Q: What does r²SCAN-D4//ωB97X-D3(BJ) give for gaseous Ni(NH2NH)Cp?
A: The singlet–triplet energy difference (triplet minus singlet) is 32.6 kJ mol⁻¹.

Task: estimate the ωB97M-V//PBE0-D3(BJ) result for gaseous Ni(Me-amd)2 (Me-amd: N,N'-dimethylacetamidinate).
Answer: energy of the triplet relative to the singlet 23.8 kJ/mol

Task: estimate the r²SCAN-D4//ωB97X-D3(BJ) result for gaseous RuO(N(CH3)2)F3.
Answer: singlet–triplet energy difference (triplet minus singlet) 44.9 kJ mol⁻¹

Q: What does PBE0-D3(BJ)//ωB97X-D3(BJ) give for gaseous RhH(acac)(NH2) (acac: acetylacetonate)?
A: The singlet–triplet energy difference (triplet minus singlet) is 22.2 kJ mol⁻¹.

Task: estimate the r²SCAN-D4//PBE0-D3(BJ) result for gaseous Ni(acac)2 (acac: acetylacetonato) (remark: a ground state's spin is unsure; the program warned about an electronic state).
Answer: ET − ES 22.3 kJ mol⁻¹

Task: estimate the PW6B95-D3(BJ)//ωB97X-D3(BJ) result for gaseous RuO(dmbd)(CO)2 (dmbd: 2,3-dimethylbutadiene).
Answer: singlet–triplet energy difference (triplet minus singlet) 10.4 kJ mol⁻¹

Q: What does PBE0-D3(BJ)//ωB97X-D3(BJ) give for gaseous MoH2CpI?
A: The singlet–triplet energy difference (triplet minus singlet) is 28.8 kJ mol⁻¹.

Task: estimate the ωB97M-V//PBE0-D3(BJ) result for gaseous RhCl3 (remark: a ground state's spin is unsure).
Answer: ET − ES 3.2 kJ mol⁻¹ and energy of the quintet relative to the singlet 36.2 kJ/mol